OH-terminated amorphous SiO2 (4.1 OH nm⁻²), reaction [C11H19O2]* + Mo(CO)6 → [C11H19O2]Mo(CO)5* + CO at a full inhibitor layer of 2,2,6,6-tetramethyl-3,5-heptanedione (enol) (bound by Hthd + OH* → C11H19O2* + H2O; 1.4 per nm²), 1.45 nm² supercell, gas pressure 10 Pa | transition-state theory on optB88-vdW//r2SCAN+rVV10 (remark: not checked against measurements; an unconfirmed saddle; one patch of a glass that a learned potential made; the reference layer relaxed to a lower form; the slab has a lower form; with estimated vibrations) | log10 of the rate constant of the reaction from the adsorbed state in s⁻¹ (250 °C) -7.5